With r2SCAN+rVV10, we obtain for orthorhombic Ga2O5Se in #57 a formation energy per atom of -1.57 eV per atom.